Computed values

Formula; Symmetry; Method; Remark; ΔH_mix relative to Sc2In2AlN5 (R3m) and Sc2In2GaN5 (R3m) [meV/atom]
Sc4In4AlGaN10; Pm; HSE03; doubtful: it includes the strain energy of another functional's geometry; 0.727